- an extra Mg atom in amorphous Ta50N32O18, relaxed from the largest voids, mean over sites: DFT (r2SCAN) (remark: a learned potential made the glass) Mg Bader charge at the local minimum 1.74 e, atomic volume of Mg at its relaxed site from Bader analysis 5.2 Å3, magnetic moment of Mg at rest 0.0 Bohr magnetons, d_min(Mg–X) at rest, X = any neighbouring atom 1.97 Å
- MgO [Fm-3m], F on O's site next to interstitial H, charge 0: DFT (r2SCAN) average partial charge from Bader analysis of 3 magnesium atoms 2.1 Å away from the defect center 1.66 e, average partial charge from Bader analysis of 3 magnesium atoms 2.4 Å away from the defect center 1.67 e, average partial charge from Bader analysis of 3 oxygen atoms 3.0 Å away from the defect center -1.66 e, average partial charge from Bader analysis of 3 oxygen atoms 3.2 Å away from the defect center -1.66 e, q_Bader(Mg) for one atom 3.5 Å from the defect center 1.67 e, q_Bader(Mg) for one atom 3.8 Å from the defect center 1.67 e
- monoclinic HfO₂, nearest-neighbor Hᵢ–Mg_Hf pair, charge -1, atom: Mg with 7 O at 2.07 to 2.50 Å and 1 H at 2.09 Å, part of the defect: DFT (r2SCAN) ground-state q_Bader(Mg) 1.71 e
- single Mg impurity in carbon-doped silicon oxide (SiCOH) with 25% CH₂ bridging, q = 0 e, averaged over the simulation cells: DFT (r2SCAN) (remark: the glass is a bond-switching model) Bader charge of magnesium (Mg) at the beginning of the diffusion hop 1.67 e, M_tot at the migration IS 0 Bohr magnetons, Mg nearest-neighbor distance before migration 1.73 Å, strain energy of the glass in the initial state of migration 5.10 eV
- bare alpha-Al₂O₃ (0001), Mg atom (bonded to 3 C, and to 3 O of the surface) of intact adsorbed MgCp2, 0.73 nm⁻² coverage: r2SCAN on r2SCAN+rVV10 geometries (remark: partly dissociated, with a bond stretched by over 18%) ground-state partial charge on Mg from Bader analysis 1.67 e, QTAIM charge of Mg in the presence of the core hole, including the hole's charge 2.10 e, Bader electrons gained by the adsorbate upon core-hole creation (overestimates the charge transfer) 0.19
- WSi2 [I4/mmm], Mg on W's site at the stacking fault on (110), with a shift of 1/4[1-11]: DFT (r2SCAN) Bader charge on Mg at the site closest to the fault plane 1.64 e, nearest-neighbour distance of Mg at the site closest to the fault plane 2.589 Å, QTAIM charge of Mg at a site remote from the fault 1.63 e, distance between Mg and its closest neighboring atom, far from the fault 2.637 Å, V_rel (far from the fault) 5.1 Å3
- ordinary-density a-SiO₂ from a bond-switching model, with one extra Mg atom, net charge +1, mean of per-cell minimum-energy sites: DFT (r2SCAN) (remark: the glass is a bond-switching model) Bader effective charge of Mg, positive for electron loss 1.14 e, net magnetic moment (spin) 1 Bohr magnetons
- ZnO [P6₃mc, hexagonal], Mg substituting for Zn at the I2 intrinsic stacking fault on (0001), net charge 0 e: DFT (r2SCAN) Bader charge on Mg at the site closest to the fault plane 1.74 e, nearest-neighbour distance of Mg at the site closest to the fault plane 1.965 Å, QTAIM charge of Mg at a site remote from the fault 1.74 e, distance between Mg and its closest neighboring atom, far from the fault 1.962 Å, V_rel (far from the fault) 0.0 Å3
- magnesium interstitial in amorphous TiO₂, net charge +2, mean of per-cell minimum-energy sites: DFT (r2SCAN) (remark: a learned potential made the glass) Bader effective charge of Mg, positive for electron loss 1.78 e, net magnetic moment (spin) 0 Bohr magnetons
- magnesium interstitial in amorphous Al₂SiO₅, q = +2 e, averaged over the simulation cells: DFT (r2SCAN) (remark: a learned potential made the glass) Bader charge of magnesium (Mg) at the beginning of the diffusion hop 1.79 e, M_tot at the migration IS 0 Bohr magnetons, Mg nearest-neighbor distance before migration 2.07 Å, strain energy of the glass in the initial state of migration 2.13 eV
- WC [P-6m2], Mg migration by the interstitial mechanism: DFT (r2SCAN) Bader charge on Mg at the saddle point 1.48 e, Mg magnetic moment at the saddle point 0.0 Bohr magnetons, relaxation volume ΔV_rel at the transition state 14.7 Å3, minimum Mg-C distance at the transition state 1.97 Å, minimum Mg-W distance at the transition state 2.24 Å
- an extra Mg atom in amorphous Ta2N, relaxed from the largest voids, mean over sites: DFT (r2SCAN) (remark: a learned potential made the glass) Mg Bader charge at the local minimum 1.59 e, atomic volume of Mg at its relaxed site from Bader analysis 5.0 Å3, magnetic moment of Mg at rest 0.0 Bohr magnetons, d_min(Mg–X) at rest, X = any neighbouring atom 2.06 Å